PBEsol run on rubidium lithium tungsten oxide (RbLiWO₄) (space group I4̄), neutral O vacancy, 28-atom cell, from the pure elements finished: E_f = 5.04 eV
SG4 run on tantalum vanadium carbide (TaV₅C₆) (space group C2/m), neutral C vacancy (site 2 of 2), 36-atom cell, from the pure elements (remark: doubtful: it includes the strain energy of another functional's geometry) finished: E_f = -0.30 eV
r2SCAN+SOC run on Ba-Cu-Ga compound Ba₂CuGa₇ (space group P4mm), neutral Ga vacancy (site 3 of 5), 30-atom cell, from the pure elements (remark: doubtful: it includes the strain energy of another functional's geometry) finished: E_f = 1.46 eV
optB88-vdW run on titanium niobium boride (Ti₂NbB₄) (space group Immm), neutral Nb vacancy, 35-atom cell, from the pure elements (remark: doubtful: it includes the strain energy of another functional's geometry) finished: E_f = 4.84 eV
PET-MAD-S 1.6 (machine-learned potential) run on Cd₅S₃Te₂ (space group Cm), neutral S vacancy (site 2 of 3), 30-atom cell, from the pure elements finished: E_f = 3.01 eV
HSE06 run on scandium indium oxide (Sc₃InO) (space group Pm3̄m), neutral In vacancy, 35-atom cell, from the pure elements (remark: doubtful: it includes the strain energy of another functional's geometry) finished: E_f = 3.50 eV
MS-PBEl run on HCrO₂ (space group Cc), neutral Cr vacancy, 32-atom cell, from the pure elements (remark: doubtful: it includes the strain energy of another functional's geometry) finished: E_f = 5.70 eV
HSE06 run on Sc-Ru-Pt compound Sc₃Ru₂Pt (space group P3̄m1), neutral Pt vacancy, 36-atom cell, from the pure elements (remark: doubtful: it includes the strain energy of another functional's geometry) finished: E_f = 4.20 eV
MS-B86bl run on hafnium tantalum molybdenum silicide (Hf₂TaMoSi₂) (space group Pmc2₁), neutral antisite Mo on the Hf sublattice (9-fold site), 24-atom cell, from the pure elements (remark: doubtful: it includes the strain energy of another functional's geometry) finished: E_f = 1.84 eV
OFR2 run on titanium hafnium niobium oxide (TiHf₂NbO₈) (space group Cmm2), neutral Hf vacancy (site 1 of 2), 24-atom cell, from the pure elements (remark: doubtful: it includes the strain energy of another functional's geometry) finished: E_f = 10.50 eV
r2SCAN run on Ta3VN4 (space group P-6m2), neutral O interstitial, 32-atom cell, from the pure elements finished: E_f = 4.94 eV
MACE-MPA-0 (machine-learned potential) run on Sr-Y-In compound SrY₃In₄ (space group P4/mmm), neutral antisite Y on the In sublattice, 32-atom cell, from the pure elements finished: E_f = 1.23 eV
PBEsol run on Cd₅S₄Se (space group I4̄), neutral S vacancy, 30-atom cell, from the pure elements finished: E_f = 2.73 eV
PET-OMat-S (machine-learned potential) run on ZnTiF6 (space group P-31c), neutral Ti vacancy, 48-atom cell, from the pure elements finished: E_f = 19.89 eV
HSE06 run on potassium magnesium silver sulfide (KMgAgS₂) (space group P2/c), neutral O at an interstitial site, 40-atom cell, from the pure elements finished: E_f = -0.88 eV
HSE06 run on Ba-Sc-Pd-Sn compound Ba₂ScPd₄Sn₃ (space group P4̄m2), neutral antisite Pd on the Sn sublattice (5-fold site), 30-atom cell, from the pure elements (remark: doubtful: it includes the strain energy of another functional's geometry) finished: E_f = 1.13 eV